Task: estimate the the study of a defect (r2SCAN, against HSE06's band edges, with one trapped carrier's self-interaction removed) result for a F_i center in Sr2Al2O5 in Ima2.
Answer: defect formation energy E_f (EF at midgap, most favorable chemical potentials) -0.21 eV and formation energy of interstitial F at mid-gap, referenced to elemental F -4.29 eV

Q: What does the study of a defect (r2SCAN+rVV10, against HSE06's band edges) give for a H_i center in Sb16Se21S3 in P-1?
A: The defect formation energy E_f (EF at midgap, most favorable chemical potentials) is 1.06 eV.

Q: What does the study of a defect (r2SCAN+rVV10, against HSE06's band edges) give for a Ge_Te center in CdZn4Te4Se in Imm2?
A: The defect formation energy E_f (EF at midgap, most favorable chemical potentials) is 1.85 eV and the formation energy of the defect on its preferred site (Fermi level at midgap, most favourable chemical potentials) is 1.77 eV.

Task: estimate the the study of a defect (r2SCAN, against HSE06's band edges) result for interstitial C in Hg2Ge2AsP3 in C2.
Answer: defect formation energy E_f (EF at midgap, most favorable chemical potentials) 3.75 eV and midgap interstitial formation energy E_form relative to the elemental phase 3.75 eV